Computed values

Q: What does B3LYP-D4/C-PCM give for the Si(OH)-Si + NH2O⁻ reaction in water (Si–Si cleavage, (111)-like corner of the H-capped Si10 cage) (microsolvated by 3 extra waters, 1 mol/L etchant, associative route) (remark: this method missed its lab check)?
A: The rise in G at 25 °C evaluated between the same two points as the ωB97M-V barrier is 57.8 kJ mol⁻¹.

Q: What does B3LYP-D4/C-PCM give for the aqueous cleavage of the Si-O bond of SiF3-OSiH3 (a cluster model of SiO2) by water (helped by H2PO4⁻) (3 further explicit waters, etchant at 1 mol/L, associative path) (remark: this method missed its lab check; another of the molecules may react from a side branch more easily)?
A: The rise in G at 25 °C evaluated between the same two points as the ωB97M-V barrier is 46.7 kJ mol⁻¹.

Task: estimate the B3LYP-D4/C-PCM result for the Si(OH)2-Si + H2SO5 reaction (aqueous Si-Si oxidation, Si(100) modeled as an edge of the H-terminated Si10 cage) (3 additional explicit water molecules, 1 M preassociated etchant, stepwise oxidation) (remark: this method missed its lab check).
Answer: rise in G at 25 °C evaluated between the same two points as the ωB97M-V barrier 65.2 kJ mol⁻¹

Q: What does B3LYP-D4/C-PCM give for B-O bond cleavage in BF2-OSi(OH)3 (a borosilicate glass cluster model) by H3PO4 with H3O⁺ in aqueous solution (microsolvated by 3 additional H2O, c(preassociated etchant) = 1 mol/L, associative path) (remark: this method missed its lab check)?
A: The rise in G at 25 °C evaluated between the same two points as the ωB97M-V barrier is 59.7 kJ mol⁻¹.

Q: What does B3LYP-D4/C-PCM give for the aqueous cleavage of the Si-O bond of SiF3-OSiH3 (a cluster model of SiO2) by HF (1 further explicit water, etchant at 1 mol/L, associative path) (remark: this method missed its lab check)?
A: The rise in G at 25 °C evaluated between the same two points as the ωB97M-V barrier is 71.6 kJ mol⁻¹.

Q: What does B3LYP-D4/C-PCM give for the aqueous cleavage of the Si-Si bond of SiF3-SiF3 (a cluster model of silicon) by OH⁻ (3 further explicit waters, etchant at 1 mol/L, associative path) (remark: this method missed its lab check)?
A: The rise in G at 25 °C evaluated between the same two points as the ωB97M-V barrier is 33.5 kJ mol⁻¹.

Task: estimate the B3LYP-D4/C-PCM result for the aqueous cleavage of the Si-O bond of Si(OH)3-OC(O)CH3 (a cluster model of deposited SiO2) by acid hydrolysis with H3O⁺ (microsolvated by 3 extra waters, 1 mol/L etchant, associative route) (remark: this method missed its lab check; probably too high, as the hydronium must stay beside the bond).
Answer: rise in G at 25 °C evaluated between the same two points as the ωB97M-V barrier 61.8 kJ mol⁻¹

Q: What does B3LYP-D4/C-PCM give for the aqueous cleavage of the Al-N bond of AlCl2(H2O)-NHAl(OH)2(H2O) (a cluster model of AlN) by HCl (3 further explicit waters, etchant at 1 mol/L, its parts already together, a path on which the metal first binds the new group) (remark: this method missed its lab check; a structure keeps a stray imaginary mode; the metal has fewer neighbors than in many solids, so may react far more easily than its film; the metal may hold too few waters; ωB97M-V's barriers on metals are below measured ones; forms with a further bridge, which can be much lower, were left out)?
A: The rise in G at 25 °C evaluated between the same two points as the ωB97M-V barrier is 81.2 kJ mol⁻¹.

Task: estimate the B3LYP-D4/C-PCM result for the aqueous cleavage of the Si-O bond of SiH(SiH3)2-OH (a cluster model of silicon) by OH⁻ (microsolvated by 3 extra waters, 1 mol/L etchant, associative route) (remark: this method missed its lab check).
Answer: rise in G at 25 °C evaluated between the same two points as the ωB97M-V barrier 59.7 kJ mol⁻¹

Task: estimate the B3LYP-D4/C-PCM result for the aqueous cleavage of the Si-O bond of Si(C(CH3)3)(CH3)2-OSiH3 (a cluster model of a silylated oxide or low-k film) by water (extra explicit H2O: 3, medium: pure water, mechanism: direct with no adduct) (remark: this method missed its lab check).
Answer: rise in G at 25 °C evaluated between the same two points as the ωB97M-V barrier 165.6 kJ mol⁻¹

Task: estimate the B3LYP-D4/C-PCM result for the aqueous oxidation of the Si-Si bond of SiF3-SiH(SiH3)2 (a cluster model of silicon) by H2O2 (3 further explicit waters, etchant at 1 mol/L, multistep oxidation) (remark: this method missed its lab check).
Answer: rise in G at 25 °C evaluated between the same two points as the ωB97M-V barrier 46.0 kJ mol⁻¹

Task: estimate the B3LYP-D4/C-PCM result for the aqueous cleavage of the Ge-Si bond of Ge(SiH3)2(OH)-SiH3 (a cluster model of SiGe) by OH⁻ with N(CH3)4⁺ (3 further explicit waters, etchant at 1 mol/L, its parts already together, associative path) (remark: this method missed its lab check; ωB97M-V's barriers for Ge and SiGe are far above those from measured etch rates).
Answer: rise in G at 25 °C evaluated between the same two points as the ωB97M-V barrier 91.0 kJ mol⁻¹

Task: estimate the B3LYP-D4/C-PCM result for cleavage of the SiHF-Si back bond (the Si-Si bond) by water with NH3 as helper on an edge of a ten-atom Si cluster capped with H, representing a Si(100) face, in aqueous solution (microsolvated by 3 extra waters, 1 mol/L etchant, associative route) (remark: this method missed its lab check).
Answer: rise in G at 25 °C evaluated between the same two points as the ωB97M-V barrier 40.9 kJ mol⁻¹

Task: estimate the B3LYP-D4/C-PCM result for H3PO4 attack in water on the Si-O bond of SiF-O at a corner of the otherwise H-terminated prism Si6O9, on its inter-triangle edge (cluster model of SiO2) (microsolvated by 3 extra waters, 1 mol/L etchant, associative route) (remark: this method missed its lab check; the vibrations don't confirm a saddle).
Answer: rise in G at 25 °C evaluated between the same two points as the ωB97M-V barrier 57.3 kJ mol⁻¹

Q: What does B3LYP-D4/C-PCM give for the aqueous cleavage of the Si-N bond of Si(NHSiH3)2(NH2)-NH2 (a cluster model of silicon nitride) by OH⁻ with N(CH3)4⁺ (3 further explicit waters, etchant at 1 mol/L, its parts already together, associative path) (remark: this method missed its lab check; ωB97M-V's Si-N barriers are far below those from measured etch rates)?
A: The rise in G at 25 °C evaluated between the same two points as the ωB97M-V barrier is 62.5 kJ mol⁻¹.

Task: estimate the B3LYP-D4/C-PCM result for the aqueous cleavage of the Al-O bond of Al(OH)F(H2O)-OAl(OH)2(H2O) (a cluster model of Al2O3) by H3PO4 (3 further explicit waters, etchant at 1 mol/L, a path on which the metal first binds the new group) (remark: this method missed its lab check; the metal has fewer neighbors than in many solids, so may react far more easily than its film; the metal may hold too few waters; ωB97M-V's barriers on metals are below measured ones; forms with a further bridge, which can be much lower, were left out).
Answer: rise in G at 25 °C evaluated between the same two points as the ωB97M-V barrier 53.4 kJ mol⁻¹